Computed values

LaNiZnAl (space group R3m) by PET-OMat-S (machine-learned potential) -> B0 71 GPa
Hg6S2Te3Se (space group P1) by Stillinger-Weber (force field) -> B0 50 GPa
Au2ZnGeTe4 (space group I-42m) by PBEsol -> B0 54 GPa
trigonal intermetallic LaAu2AgGa2 (space group #164) by MACE-MPA-0 (machine-learned potential) -> B0 80 GPa
tetragonal Zr2HfGeO8 (space group #82) by PET-OMAD-S (machine-learned potential) -> B0 209 GPa
Sr2CuAl (space group R3m) by PET-OMat-S (machine-learned potential) -> B0 26 GPa
In3AlAs2Sb2 (space group Fmm2) by r2SCAN -> B0 53 GPa
rhombohedral zirconium gallium nitride Zr2GaN (space group #166) by PET-OMat-S (machine-learned potential) -> B0 133 GPa
trigonal RbGaGeCl6 (space group #149) by PBEsol -> B0 17 GPa
tetragonal AgInSiS4 (space group #82) by PBEsol -> B0 36 GPa
tetragonal intermetallic InAu5Al (space group #123) by PET-OMat-S (machine-learned potential) -> B0 106 GPa
tetragonal intermetallic CoPb2 (space group #140) by PET-OMat-S (machine-learned potential) -> B0 48 GPa
triclinic Ge3Se4O2 (space group #1) by PBEsol -> B0 28 GPa
inverse perovskite Sr3NSb by PBEsol -> B0 50 GPa
tetragonal Ge3C (space group #115) by GFN1-xTB (tight binding) -> B0 96 GPa
AlGaSb2O8 (space group P2) by PBEsol -> B0 202 GPa
tetragonal zirconium rhodium germanide Zr4RhGe (space group #97) by HSE06 -> B0 132 GPa
hexagonal intermetallic NiAu2Sn2 (space group #187) by PBEsol -> B0 116 GPa
tetragonal strontium gold zinc silicide SrAuZnSi2 (space group #119) by HSE12s -> B0 81 GPa
trigonal cesium iridium telluride CsIrTe2 (space group #164) by SevenNet-l3i5 (machine-learned potential) -> B0 41 GPa
tetragonal intermetallic Y2NiMg (space group #123) by MACE-MPA-0 (machine-learned potential) -> B0 51 GPa
stannite CZGeSe (space group #121) by PBEsol -> B0 70 GPa
tetragonal Ir3Si2Al (space group #123) by PBEsol -> B0 258 GPa
rhombohedral Mg2BiSbO6 (space group #148) by PBEsol -> B0 147 GPa
Pt4Rh6LiAu (space group I4/mmm) by MACE-MPA-0 (machine-learned potential) -> B0 188 GPa
trigonal intermetallic Y3AuAg2 (space group #164) by HSE06 -> B0 74 GPa
tetragonal intermetallic Mg6CuGa (space group #139) by SevenNet-0 (machine-learned potential) -> B0 47 GPa
hexagonal tantalum vanadium nitride Ta2VN3 (space group #194) by PET-MAD-S 1.6 (machine-learned potential) -> B0 301 GPa
cubic Ba6GeO8 (space group #225) by PBEsol -> B0 83 GPa
MgZr3C (space group Pm-3m) by LDA -> B0 133 GPa
rhombohedral GaAlNP (space group #160) by MACE-MPA-0 (machine-learned potential) -> B0 88 GPa
monoclinic MgGa2GeN4 (space group #6) by PBEsol -> B0 169 GPa